formula; symmetry; functional; result
La₂Zn₄AlGe₃; P-4m2; DFT (r2SCAN); "La 5d PDOS at EF (states/eV/La atom) 0.49; La 4f PDOS at EF (states/eV/La atom) 0.11; Zn 3d PDOS at EF (states/eV/Zn atom) 0.008; Al 3p PDOS at EF (states/eV/Al atom) 0.27; Ge 4s PDOS at EF (states/eV/Ge atom) 0.047; Ge 4p PDOS at EF (states/eV/Ge atom) 0.12"
BaPd₂GeSb; P4/nmm; DFT (r2SCAN); "Ba 5d PDOS at EF (states/eV/Ba atom) 0.51; Pd 4d PDOS at EF (states/eV/Pd atom) 0.33; Ge 4s PDOS at EF (states/eV/Ge atom) 0.070; Ge 4p PDOS at EF (states/eV/Ge atom) 0.52; Sb 5s PDOS at EF (states/eV/Sb atom) 0.031; Sb 5p PDOS at EF (states/eV/Sb atom) 0.68"
Zr₂CoIr₃Si₄; P-4m2; DFT (r2SCAN); "Zr 4d PDOS at EF (states/eV/Zr atom) 0.77; Co 3d PDOS at EF (states/eV/Co atom) 0.50; Ir 5d PDOS at EF (states/eV/Ir atom) 0.34; Si 3p PDOS at EF (states/eV/Si atom) 0.21"
ZrPdCuGa; F-43m; DFT (r2SCAN); "Zr 4d PDOS at EF (states/eV/Zr atom) 0.69; Pd 4d PDOS at EF (states/eV/Pd atom) 0.16; Cu 3d PDOS at EF (states/eV/Cu atom) 0.14; Ga 4s PDOS at EF (states/eV/Ga atom) 0.014; Ga 4p PDOS at EF (states/eV/Ga atom) 0.25"
Sc₂InSn₂; P4/mbm; DFT (r2SCAN); "Sc 3d PDOS at EF (states/eV/Sc atom) 0.85; In 5s PDOS at EF (states/eV/In atom) 0.30; In 5p PDOS at EF (states/eV/In atom) 0.19; Sn 5s PDOS at EF (states/eV/Sn atom) 0.071; Sn 5p PDOS at EF (states/eV/Sn atom) 0.28"
La2Cu4AlSi3; P-4m2; DFT (r2SCAN); "La 5d PDOS at EF (states/eV/La atom) 0.54; La 4f PDOS at EF (states/eV/La atom) 0.075; Cu 3d PDOS at EF (states/eV/Cu atom) 0.12; Al 3p PDOS at EF (states/eV/Al atom) 0.30; Si 3p PDOS at EF (states/eV/Si atom) 0.35"
WCoNi₄; C2/m; DFT (r2SCAN); "W 5d PDOS at EF (states/eV/W atom) 0.54; Co 3d PDOS at EF (states/eV/Co atom) 0.86; Ni 3d PDOS at EF (states/eV/Ni atom) 0.49"
WPdB; Cmcm; DFT (r2SCAN); "W 5d PDOS at EF (states/eV/W atom) 0.71; Pd 4d PDOS at EF (states/eV/Pd atom) 0.26; B 2p PDOS at EF (states/eV/B atom) 0.072"
AgAu5Al; P4/mmm; DFT (r2SCAN); "Ag 4d PDOS at EF (states/eV/Ag atom) 0.041; Au 5d PDOS at EF (states/eV/Au atom) 0.075; Al 3p PDOS at EF (states/eV/Al atom) 0.35"
CoRh₆Ir; P4/mmm; DFT (r2SCAN); "Co 3d PDOS at EF (states/eV/Co atom) 1.02; Rh 4d PDOS at EF (states/eV/Rh atom) 0.89; Ir 5d PDOS at EF (states/eV/Ir atom) 0.98"
IrIn₃; Pnma; DFT (r2SCAN); "Ir 5d PDOS at EF (states/eV/Ir atom) 0.41; In 5s PDOS at EF (states/eV/In atom) 0.064; In 5p PDOS at EF (states/eV/In atom) 0.26"
Cu₂O₂F; I4/mmm; DFT (r2SCAN); "Cu 3d PDOS at EF (states/eV/Cu atom) 0.42; O 2p PDOS at EF (states/eV/O atom) 0.33; F 2p PDOS at EF (states/eV/F atom) 0.16"
Li₃Ni(PO₄)₂; C2/m; r²SCAN+U; "Ni 3d PDOS at EF (states/eV/Ni atom) 0.39; P 3p PDOS at EF (states/eV/P atom) 0.006; O 2p PDOS at EF (states/eV/O atom) 0.28"
Mn₁₇Fe₁₂; I-43m; DFT (r2SCAN); "Mn 3d PDOS at EF (states/eV/Mn atom) 0.41; Fe 3d PDOS at EF (states/eV/Fe atom) 0.49"
Ag₄GeSb₃Te₈; R-3m; r²SCAN+rVV10; "Ag 4d PDOS at EF (states/eV/Ag atom) 0.072; Ge 4s PDOS at EF (states/eV/Ge atom) 0.18; Ge 4p PDOS at EF (states/eV/Ge atom) 0.047; Sb 5s PDOS at EF (states/eV/Sb atom) 0.11; Sb 5p PDOS at EF (states/eV/Sb atom) 0.12; Te 5s PDOS at EF (states/eV/Te atom) 0.009"
ditungsten trinitride; Cm; DFT (r2SCAN); "W 5d PDOS at EF (states/eV/W atom) 0.039; N 2p PDOS at EF (states/eV/N atom) 0.012"